Mg4SnSe2Te3 (space group R3m) (biaxial ε_∥ = -2%, (0001) plane) was studied in r2SCAN+rVV10, where its average volume per atom equals 24.3 Å3/atom.
Within AM05, RbCdYBr5Cl (space group P1) (+1% axial strain in the [001] direction) is found to have a theoretical E_g^dir of 3.351 eV.
Within PET-OMat-S (machine-learned potential), Cd6ZnSe7 (space group R3m) (remark: without LO-TO splitting) is found to have a maximum zone-center phonon frequency (no LO-TO splitting) of 208 cm⁻¹.
Within r2SCAN, Ti6C (space group Cmmm) is found to have a resistivity ρ at 300 K of 68.8 μΩ·cm.